First-principles data

InPt2Mg2 (C2/c); r²SCAN; EFG Vzz (Pt) -29.1 ×10²¹ V/m²; EFG asymmetry parameter η at the Pt site 0.52
TaNb14Ir (Cmmm); r²SCAN; EFG Vzz (Ir) 2.90 ×10²¹ V/m²; EFG asymmetry parameter η at the Ir site 0.62
Hf2NbPt (P4/mmm); r²SCAN; EFG Vzz (Pt) -30.9 ×10²¹ V/m²; EFG asymmetry parameter η at the Pt site 0.00
PtSc2Ge2 (C2/m); r²SCAN; EFG Vzz (Pt) 16.4 ×10²¹ V/m²; EFG asymmetry parameter η at the Pt site 0.49
Bi2IrMg6 (P-62m); r²SCAN; EFG Vzz (Ir) 9.83 ×10²¹ V/m²; EFG asymmetry parameter η at the Ir site 0.00; abs(CQ) for Ir 194 MHz; Ir NQR frequency ν_NQR (highest line) 97.0 MHz
PtMgCa4 (F-43m); r²SCAN; EFG Vzz (Pt) 13.4 ×10²¹ V/m²; EFG asymmetry parameter η at the Pt site 0.00
Ir2Ba2As2N (P-1); r²SCAN; EFG Vzz (Ir) -4.54 ×10²¹ V/m²; EFG asymmetry parameter η at the Ir site 0.41
PtRh2Hf (P4/mmm); r²SCAN; EFG Vzz (Hf) 1.49 ×10²¹ V/m²; abs(CQ) for Hf 121 MHz; Hf NQR frequency ν_NQR (highest line) 26.0 MHz; EFG asymmetry parameter η at the Rh site 0.12
Sn3FeCu2S8 (R-3m); r²SCAN; EFG Vzz (Sn) 5.29 ×10²¹ V/m²; EFG asymmetry parameter η at the Sn site 0.20
Ga2IrNiLa (I-4m2); r²SCAN; EFG Vzz (Ir) -4.04 ×10²¹ V/m²; EFG asymmetry parameter η at the Ir site 0.00; abs(CQ) for Ir 79.7 MHz; Ir NQR frequency ν_NQR (highest line) 39.8 MHz
YScAgAu (P4mm); r²SCAN; EFG Vzz (Au) -10.4 ×10²¹ V/m²; EFG asymmetry parameter η at the Au site 0.00; abs(CQ) for Au 137 MHz; Au NQR frequency ν_NQR (highest line) 68.6 MHz
CaAu2ZnGa2 (P-3m1); r²SCAN; EFG Vzz (Au) 13.7 ×10²¹ V/m²; EFG asymmetry parameter η at the Au site 0.00
Pt4GdLi (F-43m); r²SCAN; EFG Vzz (Pt) -24.8 ×10²¹ V/m²; EFG asymmetry parameter η at the Pt site 0.00
CoIr (P4/mmm); r²SCAN; EFG Vzz (Co) 2.43 ×10²¹ V/m²; abs(CQ) for Co 24.7 MHz; Co NQR frequency ν_NQR (highest line) 5.28 MHz; EFG Vzz (Ir) 11.6 ×10²¹ V/m²; EFG asymmetry parameter η at the Ir site 0.00
Cu3PtSr2Ge4 (P-4m2); r²SCAN; EFG Vzz (Pt) 4.61 ×10²¹ V/m²; EFG asymmetry parameter η at the Pt site 0.00
IrTlRbF6 (P-31c); r²SCAN; EFG Vzz (Tl) 10.1 ×10²¹ V/m²
Ba2Pt4InGe3 (P-4m2); r²SCAN; EFG Vzz (In) -0.54 ×10²¹ V/m²
IrRh2YC (P4/mmm); r²SCAN; EFG Vzz (Rh) -2.11 ×10²¹ V/m²; EFG asymmetry parameter η at the Rh site 0.05; EFG Vzz (Ir) -12.2 ×10²¹ V/m²; EFG asymmetry parameter η at the Ir site 0.00
Ti2VIr (P42/mmc); r²SCAN; EFG Vzz (Ir) -4.24 ×10²¹ V/m²; EFG asymmetry parameter η at the Ir site 0.65; abs(CQ) for Ir 83.7 MHz; Ir NQR frequency ν_NQR (highest line) 44.7 MHz
ZnIrLaGe2 (I-4m2); r²SCAN; EFG Vzz (Ir) -7.84 ×10²¹ V/m²; EFG asymmetry parameter η at the Ir site 0.00
AgY2La (P4/mmm); r²SCAN; EFG Vzz (La) -0.86 ×10²¹ V/m²; abs(CQ) for La 4.27 MHz; La NQR frequency ν_NQR (highest line) 0.915 MHz; EFG Vzz (Y) 3.50 ×10²¹ V/m²; EFG Vzz (Ag) -1.16 ×10²¹ V/m²
Sn4Cu3IrSr2 (P-4m2); r²SCAN; EFG Vzz (Ir) -3.13 ×10²¹ V/m²; EFG asymmetry parameter η at the Ir site 0.00
Zn2HgK2Br6 (P-1); r2SCAN+rVV10; EFG Vzz (Hg) -7.37 ×10²¹ V/m²; EFG asymmetry parameter η at the Hg site 0.81
AlPtMn2 (I-4m2); r²SCAN; EFG Vzz (Pt) 6.11 ×10²¹ V/m²; EFG asymmetry parameter η at the Pt site 0.64
FeRuIr2 (I4/mmm); r²SCAN; EFG Vzz (Ir) 4.42 ×10²¹ V/m²; EFG asymmetry parameter η at the Ir site 0.14; abs(CQ) for Ir 87.2 MHz; Ir NQR frequency ν_NQR (highest line) 43.7 MHz
HgRb2Br3Cl (Immm); r2SCAN+rVV10; EFG Vzz (Hg) -7.43 ×10²¹ V/m²; EFG asymmetry parameter η at the Hg site 0.18
Al2Ir2La (P4/nmm); r²SCAN; EFG Vzz (La) 0.11 ×10²¹ V/m²; abs(CQ) for La 0.562 MHz; La NQR frequency ν_NQR (highest line) 0.120 MHz
Au2Nb3 (I4/mmm); r²SCAN; EFG Vzz (Au) -9.14 ×10²¹ V/m²; EFG asymmetry parameter η at the Au site 0.00; abs(CQ) for Au 121 MHz; Au NQR frequency ν_NQR (highest line) 60.4 MHz
HfCu2Au2 (R-3m); r²SCAN; EFG Vzz (Hf) 0.57 ×10²¹ V/m²; abs(CQ) for Hf 46.2 MHz; Hf NQR frequency ν_NQR (highest line) 9.91 MHz
L12 Au3Cu; r²SCAN; EFG Vzz (Au) -5.63 ×10²¹ V/m²; EFG asymmetry parameter η at the Au site 0.00; abs(CQ) for Au 74.5 MHz; Au NQR frequency ν_NQR (highest line) 37.2 MHz
CuIrRhMg3Y3 (P-6); r²SCAN; EFG Vzz (Ir) 17.4 ×10²¹ V/m²; EFG asymmetry parameter η at the Ir site 0.00; abs(CQ) for Ir 343 MHz; Ir NQR frequency ν_NQR (highest line) 172 MHz
ordered TaMnIrGa0.5Al0.5 (P-4m2); r²SCAN; EFG Vzz (Ir) -2.51 ×10²¹ V/m²; EFG asymmetry parameter η at the Ir site 0.93